First-principles data

Task: estimate the Eliashberg theory (on r2SCAN's linear response, with PBEsol's spin-orbit correction) result for ThWB4 (space group Cmmm).
Answer: electronic heat capacity coefficient calculated with r2SCAN, after any correction for spin-orbit interaction 5.75 mJ/(mol K²), T_c (anisotropic Eliashberg, r2SCAN, any SOC correction included) 0.0 K, EPC constant λ 0.32, T_c (isotropic Migdal–Eliashberg) 0.0 K, electron–phonon coupling constant times mean square phonon energy (r2SCAN, including any spin–orbit correction) 675 meV² and α²F-weighted log-average phonon energy from r2SCAN, including any correction for SOC 30.8 meV

Task: estimate the r2SCAN with the coupling to phonons result for orthorhombic CuSe2.
Answer: electronic heat capacity coefficient calculated with r2SCAN, after any correction for spin-orbit interaction 4.78 mJ/(mol K²)